First-principles data

Task: estimate the r2SCAN on r2SCAN+rVV10 geometries result for a Cr atom (in C5CrO5; bonded to 5 C, and to O of the surface) of the adsorbed product of the step Cr(CO)6 → Cr(CO)5* + CO on (101) surface of α-cristobalite SiO2 with a single-silanol density of 4.9 nm⁻² (adsorbed at an areal density of 0.61/nm²) (remark: the product may have lower forms).
Answer: Bader effective charge of chromium in the ground state 1.24 e, QTAIM charge of Cr in the presence of the core hole, including the hole's charge 1.06 e and Bader electrons gained by the adsorbate upon core-hole creation (overestimates the charge transfer) 0.09